Calculated properties

r2SCAN+rVV10 run on a-Ga0.26Ge0.25Se0.49 (remark: a learned potential made the glass) finished: clamped-ion relative permittivity = 10.2, ε_static = 16.8
r2SCAN+rVV10 run on a-Al0.77Ge0.13B0.1O1.56 (remark: a learned potential made the glass) finished: clamped-ion relative permittivity = 2.90, ε_static = 8.83
r2SCAN+rVV10 run on amorphous hafnium lanthanum aluminum oxynitride (La/(Hf+La+Al) = 0.34, Al/(Hf+La+Al) = 0.16, N/(N+O) = 0.21) (remark: a learned potential made the glass) finished: clamped-ion relative permittivity = 4.62, ε_static = 22.5
r2SCAN+rVV10 run on a-Ta0.52Ti0.21Ge0.2Hf0.07O2.26 (remark: a learned potential made the glass) finished: clamped-ion relative permittivity = 4.15, ε_static = 16.9
r2SCAN+rVV10 run on amorphous silicon aluminum barium oxynitride (Al/(Si+Al+Ba) = 0.1, Ba/(Si+Al+Ba) = 0.08, N/(N+O) = 0.69) (remark: a learned potential made the glass) finished: clamped-ion relative permittivity = 3.58, ε_static = 8.95
r2SCAN+rVV10 run on a-B0.66K0.18Si0.16O1.4 (remark: a learned potential made the glass) finished: clamped-ion relative permittivity = 2.22, ε_static = 5.07
r2SCAN+rVV10 run on a-Hf0.67Zr0.25Al0.08O1.96 (remark: a learned potential made the glass) finished: clamped-ion relative permittivity = 4.39, ε_static = 19.3
r2SCAN+rVV10 run on amorphous hafnium aluminum oxynitride (Al/(Hf+Al) = 0.28, N/(N+O) = 0.5) (remark: a learned potential made the glass) finished: clamped-ion relative permittivity = 5.40, ε_static = 21.8
r2SCAN+rVV10 run on a-Ta0.58Ge0.3Zr0.12O2.29 (remark: a learned potential made the glass) finished: clamped-ion relative permittivity = 3.79, ε_static = 14.2
r2SCAN+rVV10 run on amorphous silicon aluminum lanthanum oxynitride (Al/(Si+Al+La) = 0.3, La/(Si+Al+La) = 0.29, N/(N+O) = 0.32) (remark: a learned potential made the glass) finished: clamped-ion relative permittivity = 3.62, ε_static = 13.5
r2SCAN+rVV10 run on a-As0.43S0.57 (remark: a learned potential made the glass) finished: clamped-ion relative permittivity = 6.20, ε_static = 8.85
r2SCAN+rVV10 run on a-In0.37Sn0.34Zn0.29Ox (remark: a learned potential made the glass) finished: clamped-ion relative permittivity = 4.37, ε_static = 15.2
r2SCAN+rVV10 run on a-Si0.65Ge0.35O2 (remark: a learned potential made the glass) finished: clamped-ion relative permittivity = 2.31, ε_static = 4.41
r2SCAN+rVV10 run on amorphous Ge23Se46S31 (remark: a learned potential made the glass) finished: clamped-ion relative permittivity = 5.48, ε_static = 6.91
r2SCAN+rVV10 run on a-Ga0.17As0.48Se0.35 (remark: a learned potential made the glass; the alloy has partly unmixed) finished: clamped-ion relative permittivity = 9.80, ε_static = 15.3
r2SCAN+rVV10 run on a-Zr0.5Ta0.19Ti0.17Al0.14O2.02 (remark: a learned potential made the glass) finished: clamped-ion relative permittivity = 4.52, ε_static = 21.7
r2SCAN+rVV10 run on a-Zr0.67Si0.33O2 (remark: a learned potential made the glass) finished: clamped-ion relative permittivity = 3.78, ε_static = 16.5
r2SCAN+rVV10 run on a-Si0.75B0.25O1.88 (remark: a learned potential made the glass; the cells have voids) finished: clamped-ion relative permittivity = 2.14, ε_static = 3.67
r2SCAN+rVV10 run on a-Zn0.76In0.24Ox (remark: a learned potential made the glass) finished: clamped-ion relative permittivity = 4.53, ε_static = 13.9
r2SCAN+rVV10 run on a-Ge0.08As0.28Se0.59S0.05 (remark: a learned potential made the glass) finished: clamped-ion relative permittivity = 7.30, ε_static = 9.93
r2SCAN+rVV10 run on amorphous silicon strontium oxynitride (Sr/(Si+Sr) = 0.19, N/(N+O) = 0.38) (remark: a learned potential made the glass) finished: clamped-ion relative permittivity = 3.01, ε_static = 7.81
r2SCAN+rVV10 run on a-Ti0.58Hf0.37Ge0.05O2 (remark: a learned potential made the glass) finished: clamped-ion relative permittivity = 4.92, ε_static = 22.6
r2SCAN+rVV10 run on a-Sn0.63Zn0.26In0.11Ox (remark: a learned potential made the glass) finished: clamped-ion relative permittivity = 4.34, ε_static = 15.6
r2SCAN+rVV10 run on amorphous Si37B34P29 oxide (remark: a learned potential made the glass) finished: clamped-ion relative permittivity = 2.25, ε_static = 4.21
r2SCAN+rVV10 run on a-Zr0.9Ge0.05Hf0.05O2 (remark: a learned potential made the glass) finished: clamped-ion relative permittivity = 4.68, ε_static = 23.9
r2SCAN+rVV10 run on a-In0.7Sn0.3Ox (remark: a learned potential made the glass) finished: clamped-ion relative permittivity = 4.41, ε_static = 15.8
r2SCAN+rVV10 run on a-Hf0.61Zr0.32Y0.07O1.96 (remark: a learned potential made the glass) finished: clamped-ion relative permittivity = 4.47, ε_static = 21.1
r2SCAN+rVV10 run on amorphous silicon boron oxynitride (B/(Si+B) = 0.16, N/(N+O) = 0.74) (remark: a learned potential made the glass) finished: clamped-ion relative permittivity = 3.61, ε_static = 7.10
r2SCAN+rVV10 run on a-Si0.68Ba0.16Al0.1P0.06O1.82 (remark: a learned potential made the glass) finished: clamped-ion relative permittivity = 2.42, ε_static = 5.98
r2SCAN+rVV10 run on amorphous La85Ta9Hf6 oxide (remark: a learned potential made the glass) finished: clamped-ion relative permittivity = 4.19, ε_static = 25.7
r2SCAN+rVV10 run on amorphous Ta71Al18Ba11 oxide (remark: a learned potential made the glass) finished: clamped-ion relative permittivity = 3.85, ε_static = 16.7
r2SCAN+rVV10 run on a-Bi0.61Ta0.39O1.89 (remark: a learned potential made the glass) finished: clamped-ion relative permittivity = 4.96, ε_static = 30.4